Computed values

Compound & Space group & Case & Theory & Remark & E$_{vac}$ − E$_{F}$ [eV] & measured \\
\hline
BaIrPdO$_{6}$(11$\bar{2}$0) surface & P312 & 7.8 Å thick & GGA-PBEsol & doubtful & 5.8 & - \\
Mo$_{4}$BSi(101) surface & P4/mcc & 9.2 Å thick & HSE12s & - & 4.2 & - \\
PtAuCuIn(100) surface & I$\bar{4}$m2 & 4.0 Å thick & r2SCAN+SOC & doubtful & 4.5 & - \\
IrCo(10$\bar{1}$1) surface & P$\bar{3}$m1 & 4.4 Å thick & HSE & doubtful & 4.5 & - \\
V$_{4}$Mo(0001) surface & R$\bar{3}$m & 17.4 Å thick & HSE & - & 3.9 & - \\
WPt$_{3}$Cu$_{2}$(110) surface & P4/mmm & 7.8 Å thick & GGA-PBEsol & - & 5.1 & - \\
Mg$_{4}$Au$_{3}$As(10$\bar{1}$0) surface & R$\bar{3}$m & 4.0 Å thick & HSE & - & 4.1 & - \\
LaAlGe2 & - & (001) film, about 7 Å thick (on the ordered crystal's own axes), with Sn for the outermost Al & vdW-DF-C09 & - & 3.9 & - \\
Hf5Ru4In & P4/mmm & (110) surface, 6.7 Å film & HSE & - & 4.4 & - \\
LaCuNiGe$_{2}$(100) surface & P4/nmm & 8.4 Å thick & HSE & - & 4.0 & - \\
Hf$_{3}$Pd$_{2}$NiGaAl$_{2}$(010) surface & Amm2 & 12.2 Å thick & GGA-PBEsol & - & 4.1 & - \\
YPd2Ga & - & (100) film, about 7 Å thick, with Al for the outermost Ga & HSE & - & 4.3 & - \\
BaPtZn$_{3}$(010) surface & Cmc2$_{1}$ & 6.0 Å thick & HISS & - & 2.7 & - \\
Y$_{3}$AsS$_{2}$(10$\bar{1}$0) surface & P$\bar{3}$m1 & 3.4 Å thick & r²SCAN & doubtful & 4.3 & - \\
YNi$_{2}$In(11$\bar{2}$0) surface & R$\bar{3}$m & 6.6 Å thick & HLE17 & - & 4.1 & - \\
HfZr$_{2}$MoC$_{4}$(11$\bar{2}$0) surface & R3m & 4.8 Å thick & HSE & - & 3.7 & - \\
Ti6WIr5 & Cmmm & (010) surface, 19.3 Å film & SOGGA & - & 4.5 & - \\
Ni3Bi2Te2 & C2/m & (001) surface, 11.5 Å film & HSE & - & 4.4 & - \\
ordered Zr$_{0.6}$Ti$_{0.4}$N(010) surface & Immm & 6.7 Å thick & r²SCAN & - & 2.3 & - \\
RhPdAs & - & (100)-oriented film, thickness: approx. 8 Å, indexing: ordered cell & v2-sregTM & - & 4.6 & - \\
hexagonal chromium heminitride(10$\bar{1}$0) surface & - & 12.3 Å thick & HSE12s & - & 4.5 & Cr2N (P-31m): work function = 3.45 eV (film, 298 K, ion-plasma coating on steel, glow-discharge cleaned, contact potential difference) \\
Pt3Zn2 & - & (0001) film, about 11 Å thick ({111} on the underlying cubic axes), with Rh for the outermost Pt & HSE & - & 5.1 & - \\
ScZr$_{3}$Cu$_{4}$(110) surface & P4/mmm & 6.8 Å thick & GGA-PBEsol & - & 3.8 & - \\
Nb$_{5}$Pd$_{4}$Au(110) surface & P4/mmm & 7.9 Å thick & BEEF-vdW & - & 4.4 & - \\
Ta$_{3}$Mo$_{2}$(110) surface & I4/mmm & 6.8 Å thick & HSE & - & 4.8 & - \\
Sc$_{6}$Ag$_{5}$Sn(001) surface & Immm & 14.4 Å thick & GGA-PBEsol & - & 3.7 & - \\
ZrIn$_{2}$Ga(100) surface & I4/mmm & 6.1 Å thick & HSE & - & 4.2 & - \\
TaNbN(010) surface & P2$_{1}$/m & 6.2 Å thick & GGA-PBEsol & - & 3.7 & - \\
Ca$_{3}$Pd$_{4}$Bi$_{2}$(001) surface & C2/m & 8.9 Å thick & GGA-PBEsol & - & 2.8 & - \\
Mo$_{2}$GaC MAX phase(10$\bar{1}$0) surface & - & 13.1 Å thick & r²SCAN & - & 4.2 & - \\
Hf$_{3}$Si$_{2}$ & - & (101)-oriented film, thickness ~8 Å, Zr replacing the outermost Hf atoms & GGA-PBEsol & - & 3.7 & - \\
Zr3SiO & Cmcm & (100) surface, 3.5 Å film & r2SCAN+SOC & - & 3.3 & - \\